DFT results

We ran r2SCAN on V2O5 (vanadium oxide) (P4_2/mbc) (face: (1 0 1)) (remark: with most of the surface rearranged) and found that its share of the equilibrium shape on {101} is 0.0 %.